DFT results

Al3B5Sb8 [P3m1]
functional: r2SCAN+D3(BJ)
energy of formation: 0.43 eV/atom

CdV2GeO6 [R3]
functional: PBE
energy of formation: -1.82 eV/atom

ScB3N4 [P-6m2]
functional: LDA
remark: doubtful: it includes the strain energy of another functional's geometry
energy of formation: -0.11 eV/atom

LiAlHf2O6 [P4/mmm]
functional: LDA
remark: doubtful: it includes the strain energy of another functional's geometry
energy of formation: -2.74 eV/atom

PbZnTe2 [R3m]
functional: PBEsol
energy of formation: -0.21 eV/atom

Sc5In2N7 [C2/m]
functional: PET-OMAD-S (machine-learned potential)
energy of formation: -1.42 eV/atom

ordered Ta0.4Nb0.6P [C2/m]
functional: LDA
remark: doubtful: it includes the strain energy of another functional's geometry
energy of formation: -0.65 eV/atom

hP12-tungsten diboride [P63/mmc]
functional: LDA
remark: doubtful: it includes the strain energy of another functional's geometry
energy of formation: -0.40 eV/atom